Calculated properties

| Crystal | Space group | System | Theory | Remark | Log10 of the vacancies per host atom needed to trap half of the O (100 °C) | Log10 of the vacancies per host atom needed to trap half of the O (400 °C) | Log10 of the vacancies per host atom needed to trap half of the O (800 °C) |
|---|---|---|---|---|---|---|---|
| AlNTi₂ | P6₃/mmc, #194 | O at a vacancy trap on the N sublattice | r2SCAN+rVV10 on rescaled r2SCAN geometries | not checked against measurements | -34.5 | -19.4 | -12.3 |